Computed values

- AgCu5 (P4/mmm): HSE06 electronic density of states near the Fermi level (within about 0.2 eV) 0.235 states/eV per atom
- Fe2PtPd (Cmmm): PET-OMat-S (machine-learned potential) average volume per atom 13.3 Å³ per atom
- Mg2BrI3 (Pm), -3% uniaxial strain along [010]: r2SCAN+D3(BJ) average volume per atom 32.1 Å³ per atom
- YScIn2N4 (C2/m), +2.4% biaxial strain in the (001) plane: r2SCAN+rVV10 strain energy 13.70 meV per atom, mean in-plane stress σ_∥ (positive = tensile) 6.749 GPa
- SrTiSi2O7 (Cmcm): HISS calculated bandgap energy 6.86 eV
- ordered CdS0.5Te0.5 (Pmn2_1), under 2 GPa: DD-PBE0 calculated direct gap E_g,dir 1.361 eV
- CaCd2O3 (P-3m1): r2SCAN average volume per atom 13.4 Å³ per atom
- TaNb2Ti2N5 (P3m1): HISS calculated bandgap energy 0.00 eV
- FeCuB2 (Imm2): r2SCAN (remark: without LO-TO splitting) top zone-centre optical mode 891 cm⁻¹
- H4GeNCl3 (R3), under 0.5 GPa: evGW@r2SCAN calculated direct gap E_g,dir 5.055 eV
- CaGa2B2O7 (R32): r2SCAN average volume per atom 13.7 Å³ per atom
- InGa2AlN2As2 (Pm), at 4 GPa: HSE06 electronic density of states near the Fermi level (within about 0.2 eV) 0.085 states/eV per atom